| crystal | symmetry | case | method | remark | result |
|---|---|---|---|---|---|
| Cu3Al | Pmmn | jump of one host Cu atom into a neighboring Cu vacancy, 2.56 Å jump with fractional vector 0, 0.5, 0, from the 4e Cu site to an equivalent one, with the a axis shorter than b | PBEsol + a wind-force scattering model | the same calculation in r2SCAN missed its lab check | electron-wind coefficient K, the wind's effective charge times the resistivity (negative if pushed along the electron flow) (current along the jump) -119 μΩ cm |
| AuAl | P21/m | jump of one matrix gold atom into an adjacent vacant gold site, migration between crystallographically equivalent 2e Au sites (shortest contact 2.61 Å, to Al), jump length 3.43 Å, jump vector [0, -1, 0] in units of the cell vectors, β = 92° setting | RPBE + a wind-force scattering model | the same calculation in r2SCAN missed its lab check; may depend on the cell's size | electron-wind coefficient K, the wind's effective charge times the resistivity (negative if pushed along the electron flow) (current along the jump) -140 μΩ cm |
| Al3Y | P63/mmc | jump of one matrix aluminum atom into an adjacent vacant aluminum site, migration path of 2.78 Å, initial-to-final site vector (0.14, -0.14, 0.5) in crystal coordinates | r²SCAN + a wind-force scattering model | this method missed its lab check; its sign is often wrong in transition metals | electron-wind coefficient K, the wind's effective charge times the resistivity (negative if pushed along the electron flow) (current along the jump) -198 μΩ cm; electron-wind coefficient K, the wind's effective charge times the resistivity (negative if pushed along the electron flow) (current along c) -141 μΩ cm; electron-wind coefficient K, the wind's effective charge times the resistivity (negative if pushed along the electron flow) (current across c) -315 μΩ cm |
| Mo5Si3 | I4/mcm | jump of one host Mo atom into a neighboring Mo vacancy, 3.02 Å jump with fractional vector 0.28, 0.08, 0.25, from the 16k Mo site to the 4b Mo site | r²SCAN + a wind-force scattering model | this method missed its lab check; the calculated sign isn't robust; its sign is often wrong in transition metals | electron-wind coefficient K, the wind's effective charge times the resistivity (negative if pushed along the electron flow) (current along the jump) 50 μΩ cm; electron-wind coefficient K, the wind's effective charge times the resistivity (negative if pushed along the electron flow) (current along c) -10 μΩ cm; electron-wind coefficient K, the wind's effective charge times the resistivity (negative if pushed along the electron flow) (current across c) 62 μΩ cm |
| ScSi | Cmcm | jump of one matrix silicon atom into an adjacent vacant silicon site, migration path of 3.67 Å, initial-to-final site vector (0, 0, -1) in crystal coordinates | PBEsol + a wind-force scattering model | the same calculation in r2SCAN missed its lab check; not relaxed in its magnetic state; its sign is often wrong in transition metals | electron-wind coefficient K, the wind's effective charge times the resistivity (negative if pushed along the electron flow) (current along the jump) -197 μΩ cm |
| LaSi2 | I41/amd | jump of one host Si atom into a neighboring Si vacancy, 2.34 Å jump with fractional vector 0, 0, -0.17 | LAK + a wind-force scattering model | the same calculation in r2SCAN missed its lab check; its sign is often wrong in transition metals | electron-wind coefficient K, the wind's effective charge times the resistivity (negative if pushed along the electron flow) (current along the jump) -299 μΩ cm |
| Al3Zr | I4/mmm | jump of one matrix zirconium atom into an adjacent vacant zirconium site, ZrAl3-type (D0_23), jump distance 4.09 Å, fractional displacement (0, 0, -0.24) | LAK + a wind-force scattering model | the same calculation in r2SCAN missed its lab check; may depend on the cell's size; the crystal distorts easily, so it may depend on the cell; another atom leaves its site on the way; its sign is often wrong in transition metals | electron-wind coefficient K, the wind's effective charge times the resistivity (negative if pushed along the electron flow) (current along the jump) -312 μΩ cm |
| NiAl | Pm-3m | jump of one matrix nickel atom into an adjacent vacant nickel site, migration path of 2.86 Å, initial-to-final site vector (1, 0, 0) in crystal coordinates | r²SCAN + a wind-force scattering model | this method missed its lab check; its sign is often wrong in transition metals | electron-wind coefficient K, the wind's effective charge times the resistivity (negative if pushed along the electron flow) (current along the jump) -150 μΩ cm |
| Ag | Fm-3m | jump of one solute Sn atom into a neighboring Ag vacancy, 2.9 Å jump with fractional vector 0, 0.5, 0.5 | RPBE + a wind-force scattering model | the same calculation in r2SCAN missed its lab check | electron-wind coefficient K, the wind's effective charge times the resistivity (negative if pushed along the electron flow) (current along the jump) -461 μΩ cm |
| W | Im-3m | jump of one solute Mg atom into a neighboring W vacancy, 2.74 Å jump with fractional vector 0.5, 0.5, 0.5 | LAK + a wind-force scattering model | the same calculation in r2SCAN missed its lab check; the calculated sign isn't robust; its sign is often wrong in transition metals | electron-wind coefficient K, the wind's effective charge times the resistivity (negative if pushed along the electron flow) (current along the jump) -9 μΩ cm |
| Ni5Al3 | Cmmm | jump of one matrix nickel atom into an adjacent vacant nickel site, 2.6 Å hop from Ni 2a to Ni 4h, jump vector (0.28, 0, 0.5) in fractional coordinates, a < b | r²SCAN + a wind-force scattering model | this method missed its lab check; its sign is often wrong in transition metals | electron-wind coefficient K, the wind's effective charge times the resistivity (negative if pushed along the electron flow) (current along the jump) -58 μΩ cm; electron-wind coefficient K, the wind's effective charge times the resistivity (negative if pushed along the electron flow) (current along a) -21 μΩ cm; electron-wind coefficient K, the wind's effective charge times the resistivity (negative if pushed along the electron flow) (current along c) -93 μΩ cm |
| Al | Fm-3m | jump of one solute Hf atom into a neighboring Al vacancy, 2.83 Å jump with fractional vector 0, 0.5, 0.5 | LAK + a wind-force scattering model | the same calculation in r2SCAN missed its lab check | electron-wind coefficient K, the wind's effective charge times the resistivity (negative if pushed along the electron flow) (current along the jump) -623 μΩ cm |